Simulation summary

According to DFT-r2SCAN, TiCuGa2 in P4/mmm has an unscreened Drude plasma frequency ħω_p of 4.78 eV, a minimum unscreened plasma energy over polarizations of 4.51 eV, an energy of the lowest-lying plasmon of 15.85 eV, a solar absorptance of an opaque sample of 48 %, a daylight transmission at 10 nm thickness of 23 % and a hyperbolic bandwidth of 0.00 eV.
According to DFT-r2SCAN, Mn6RuIr in P4/m has a Mn-3d N(E_F) per eV per Mn atom of 0.49, a Ru-4d N(E_F) per eV per Ru atom of 0.50 and an Ir-5d N(E_F) per eV per Ir atom of 0.29.
At the DFT-r2SCAN level, Mg2PdSi in R3m shows a reflectance trough wavelength of 400 nm and a reflectivity at the dip wavelength of 40 %.
At the r2SCAN+U+rVV10 level, Cs2WI2Cl4 in I4/mmm shows a net magnetic moment μ of 0.00 μB/atom.
At the DFT-r2SCAN level, Heusler LiAg2Sn in Fm-3m shows a stiffness matrix element C11 of 75.6 GPa, a stiffness matrix element C12 of 66.1 GPa and a stiffness matrix element C44 of 42.4 GPa.
At the r2SCAN+U shifted to the HSE06 gap level, SrNi(PO4)2 in C2/m shows a computed absorption edge offset above E_g of 0.43 eV, a photon energy at which the direct absorption coefficient reaches 10 μm⁻¹ of 2.63 eV, an optical absorption coefficient for vertical transitions at a wavelength of 589 nm of 0.00 per μm and an ideal solar cell efficiency η (thickness L = 0.5 μm, direct absorption) of 10.4 %.
According to DFT-r2SCAN, Ba2Ni4Ga3Sn in P-4m2 has a resistivity–mean free path product along the worst axis of 47.4 ×10⁻¹⁶ Ω m².
At the DFT-r2SCAN level, KAl3(SO4)2(OH)6 in R-3m shows a 3p orbital population per K atom (occupied states) of 6.0, an occupied K 3p band center relative to the valence band maximum of -10.43 eV, a 3p orbital population per Al atom (occupied states) of 0.8, an occupied Al 3p band center relative to the valence band maximum of -4.81 eV, a 1s orbital population per H atom (occupied states) of 0.3 and an occupied H 1s band center relative to the valence band maximum of -5.67 eV.
According to DFT-r2SCAN, MgHf in Pmmn has an unscreened Drude plasma frequency ħω_p of 2.57 eV, a minimum unscreened plasma energy over polarizations of 1.68 eV, an energy of the lowest-lying plasmon of 14.17 eV, a plasmonic FOM (−Re ε/Im ε) at 633 nm of 0.18, a solar absorptance of an opaque sample of 38 % and a daylight transmission at 10 nm thickness of 19 %.
At the DFT-r2SCAN level, NaSm(SeO3)(SeO4) in P21/c shows an electron band mass of 2.10 m₀.
At the DFT-r2SCAN level, MgPd7Se2 in I4/mmm shows a reflectance at a wavelength of 450 nm of 52 %, a reflectance at a wavelength of 550 nm of 61 %, a reflectance at a wavelength of 633 nm of 61 % and a reflectance at a wavelength of 650 nm of 61 %.
According to r2SCAN+rVV10, C24H30Cd2N2O10 in P-1 has a V/N of 8.8 Å3/atom.